Crystal, System, Method, Remark, "TS energy shift, covered minus clean surface, gas-referenced [eV]"
the reaction RhF6* → RhF5* + F* on Rh(111) precovered with 5.0 C2H5 per nm², 1.01 nm² cell, r²SCAN+rVV10//rev-vdW-DF2, the same calculation in rev-vdW-DF2 missed its lab check on clean surfaces' barriers; the slab's lower magnetic state isn't used; it binds differently on the clean surface, 0.16
the reaction MoH2Cp2* + H* → MoH2(Cp)* + CpH* on Mo(321) precovered with 10.8 H per nm², 1.67 nm² cell, rev-vdW-DF2, "this method missed its lab check on clean surfaces' barriers; a lower path, on which other bonds change too, may exist; only an estimate, as no saddle converged; the clean surface's cell may differ in width; the clean surface's value is doubtful", 2.16
the reaction Ru(acac)2(CO)2* → Ru(CH3C(O)CHC(CH2)O)(acac)(CO)2* + H* on Ru(10-15) precovered with 1.2 acac per nm², "1.69 nm² cell, acac: acetylacetonate", RPBE//rev-vdW-DF2, it binds differently on the clean surface, 1.28
reaction Ir(EtCp)(cod)* → Ir(EtCp)* + cod* on Ir(111) precovered with 1.2 (EtCp) per nm², "1.61 nm² cell, cod: 1,5-cyclooctadiene", r²SCAN+rVV10//rev-vdW-DF2, "the same calculation in rev-vdW-DF2 missed its lab check on clean surfaces' barriers; a lower path, on which other bonds change too, may exist; DFT didn't follow the whole path; it binds differently on the clean surface; the clean surface's value is doubtful", 0.57
reaction Co(tmeda)Cl2* → Co(CH3N(CH2)CH2CH2N(CH3)CH3)Cl2* + H* on Si-terminated CoSi2(111) precovered with 8.1 H per nm², "1.49 nm² cell, tmeda: tetramethylethylenediamine", optB88-vdW//rev-vdW-DF2, "the same calculation in rev-vdW-DF2 missed its lab check on clean surfaces' barriers; the layer has a lower arrangement that the search missed; the barrier may be far too high, as the path may not begin at the reactant's lowest pose; the clean surface was searched harder than the layer; the clean surface's value is doubtful", 0.67
Al(CH3)2Cl* dissociating to Al(CH3)2* + Cl* on Al/Ni-terminated NiAl(110) at 1.2 iPr-amd/nm², "1.64 nm² cell, iPr-amd: N,N'-diisopropylacetamidinate", RPBE//rev-vdW-DF2, the clean surface's cell may differ in width, 1.43
elementary step Ta(CH3)3Cl2* → Ta(CH3)2Cl2* + CH3* over the Si termination of TaSi2(10-12) in the presence of preadsorbed hydrogen (13.8 atoms/nm²), periodic surface cell of 1.53 square nanometres, rev-vdW-DF2, this method missed its lab check on clean surfaces' barriers; the surface itself rearranges; it binds differently on the clean surface, 1.29
"H2(ads) → 2 H(ads) on Si-terminated Mo3Si(110), Cl precoverage 8.9 nm⁻²", periodic surface cell of 1.35 square nanometres, rev-vdW-DF2, this method missed its lab check on clean surfaces' barriers; the saddle has no imaginary mode on a rigid slab; the saddle is mainly another motion than the bond's breaking; it binds differently on the clean surface, 0.60
the reaction SiH3CH3* → SiH2CH3* + H* on Si-terminated tetragonal MoSi2(112) precovered with 1.8 C6H6 per nm², 1.65 nm² cell, optB88-vdW//rev-vdW-DF2, the same calculation in rev-vdW-DF2 missed its lab check on clean surfaces' barriers; the clean surface's cell may differ in width, 0.04
NbI5* + H* → NbI4* + HI* on Si-terminated NbSi2(10-12) with a H precoverage of 9.8 per nm², periodic surface cell of 1.53 square nanometres, RPBE//rev-vdW-DF2, "the barrier may be too high, as the path starts above the reactants' lowest state; the surface itself rearranges; the layer rearranges into a higher form than its reference, and a lower one may exist", 1.82
the reaction Cu(hfac)(cod)* → Cu(cyclo[CCH2CH2CHCHCH2CH2CH])(hfac)* + H* on Al-terminated θ-CuAl2(001) precovered with 21.9 Cu per nm², "1.83 nm² cell, cod: 1,5-cyclooctadiene, hfac: hexafluoroacetylacetonate", optB88-vdW//rev-vdW-DF2, the same calculation in rev-vdW-DF2 missed its lab check on clean surfaces' barriers; the surface itself rearranges; counts from the reactant's rearranged layer; the layer is metastable; the clean surface was searched harder than the layer; it binds differently on the clean surface, 0.59
reaction Pt(CH3)3(Cp)* → Pt(CH2)(CH3)2(Cp)* + H* on Si-terminated PtSi(011) (axes b < a < c) precovered with 17.7 Pt per nm², periodic surface cell of 1.58 square nanometres, r²SCAN+rVV10//rev-vdW-DF2, "the same calculation in rev-vdW-DF2 missed its lab check on clean surfaces' barriers; the barrier may be far too high, as the path may not begin at the reactant's lowest pose; it binds differently on the clean surface", -1.62
WCl6(a) → WCl5(a) + Cl(a) on Si-terminated t-WSi2(112) predosed to a coverage of 18.5 W atoms/nm², periodic surface cell of 1.24 square nanometres, rev-vdW-DF2, "this method missed its lab check on clean surfaces' barriers; the layer is metastable; only an estimate, as no saddle converged; the clean surface's value is doubtful; it binds differently on the clean surface", -3.26
the reaction Ti(N(CH3)2)2Cl2* → Ti(N(CH3)2)2Cl* + Cl* on Al-terminated Al3Ti(110) precovered with 8.6 Cl per nm², 1.4 nm² cell, optB88-vdW//rev-vdW-DF2, "the same calculation in rev-vdW-DF2 missed its lab check on clean surfaces' barriers; the surface itself rearranges; the layer rearranges into a higher form than its reference, and a lower one may exist; may include a further rebuilding of the surface; the layer is metastable; only an estimate, as no saddle converged; it binds differently on the clean surface", 2.53
Rh(CH2CHCH2)(CO)2* → Rh(CH2CHCH)(CO)2* + H* on the Si-terminated MnP-type RhSi(011) surface (b < a < c setting) with 12.6 Si nm⁻² preadsorbed, periodic surface cell of 1.58 square nanometres, rev-vdW-DF2, this method missed its lab check on clean surfaces' barriers; the surface itself rearranges; the search may have missed a lower arrangement of the layer; it binds differently on the clean surface, 0.75